DFT results

With DD-PBE0, we obtain for Cl_O in amorphous In-Ga-Zn-O (In:Ga:Zn = 3:1:1) (at an O site originally bonded to Zn at 2.07 Å, In at 2.12 Å, In at 2.16 Å, In at 2.22 Å) (remark: a learned potential made the glass; not checked against measurements; one site in one model) a ΔE for filling V_O with ½Cl₂ (q = 0 → +1, EF = E_CBM, negative if favorable) of -1.44 eV and a ΔE for filling V_O with ½Cl₂ (q = +2 → +1, EF = E_CBM, negative if favorable) of -2.15 eV.
With HSE06 hybrid DFT, we obtain for Cl occupying the oxygen site in underdense a-InGaZnO₄ (ρ = 4.75 g cm⁻³) (at an O site originally bonded to Ga at 1.88 Å, Zn at 2.01 Å, In at 2.26 Å, In at 2.45 Å) (remark: a learned potential made the glass; not checked against measurements; one site in one model) a ΔE for filling V_O with ½Cl₂ (q = 0 → +1, EF = E_CBM, negative if favorable) of -2.00 eV and a ΔE for filling V_O with ½Cl₂ (q = +2 → +1, EF = E_CBM, negative if favorable) of -2.13 eV.
Calculations on fluorine incorporated in place of oxygen in an amorphous In-Zn-O network (In-to-Zn ratio of 1 to 1) (at an O site originally bonded to Zn at 1.95 Å, In at 2.05 Å, In at 2.11 Å) with HSE06 (relaxed in HSE06) (remark: a learned potential made the glass; not checked against measurements; one site in one model) yield a ΔE for filling V_O with ½F₂ (q = 0 → +1, EF = E_CBM, negative if favorable) of -4.36 eV and a ΔE for filling V_O with ½F₂ (q = +2 → +1, EF = E_CBM, negative if favorable) of -4.39 eV.
Calculations on F on O's site in amorphous In-Zn oxide (In:Zn = 5:1) (at an O site originally bonded to Zn at 1.93 Å, In at 2.10 Å, In at 2.14 Å) with HSE06 hybrid DFT (remark: a learned potential made the glass; not checked against measurements; one site in one model) yield a ΔE for filling V_O with ½F₂ (q = 0 → +1, EF = E_CBM, negative if favorable) of -5.39 eV and a ΔE for filling V_O with ½F₂ (q = +2 → +1, EF = E_CBM, negative if favorable) of -3.94 eV.
With r2SCAN meta-GGA, we obtain for fluorine incorporated in place of oxygen in an amorphous In-Zn-O network (In-to-Zn ratio of 1 to 3) (at an O site originally bonded to Zn at 2.02 Å, In at 2.11 Å, In at 2.11 Å, In at 2.45 Å) (remark: a learned potential made the glass; not checked against measurements; one site in one model) a ΔE for filling V_O with ½F₂ (q = 0 → +1, EF = E_CBM, negative if favorable) of -5.04 eV and a ΔE for filling V_O with ½F₂ (q = +2 → +1, EF = E_CBM, negative if favorable) of -3.76 eV.
With HSE06 hybrid DFT, we obtain for F on O's site in amorphous In-Zn oxide (In:Zn = 1:2) (at an O site originally bonded to Zn at 1.95 Å, Zn at 1.98 Å, In at 2.17 Å, In at 2.28 Å) (remark: a learned potential made the glass; not checked against measurements; one site in one model) a ΔE for filling V_O with ½F₂ (q = 0 → +1, EF = E_CBM, negative if favorable) of -4.81 eV and a ΔE for filling V_O with ½F₂ (q = +2 → +1, EF = E_CBM, negative if favorable) of -2.86 eV.
With DD-PBE0, we obtain for Cl on O's site in amorphous In-Ga-Zn oxide (In:Ga:Zn = 10:1:1) (at an O site originally bonded to In at 2.15 Å, In at 2.15 Å, In at 2.21 Å, In at 2.21 Å) (remark: a learned potential made the glass; not checked against measurements; one site in one model) a ΔE for filling V_O with ½Cl₂ (q = 0 → +1, EF = E_CBM, negative if favorable) of -0.79 eV and a ΔE for filling V_O with ½Cl₂ (q = +2 → +1, EF = E_CBM, negative if favorable) of -1.69 eV.
With DD-PBE0, we obtain for F on O's site in amorphous In-Ga-Zn oxide (In:Ga:Zn = 2:1:1) (mean over sites) (remark: a learned potential made the glass; not checked against measurements) a ΔE for filling V_O with ½F₂ (q = 0 → +1, EF = E_CBM, negative if favorable) of -4.09 eV and a ΔE for filling V_O with ½F₂ (q = +2 → +1, EF = E_CBM, negative if favorable) of -4.90 eV.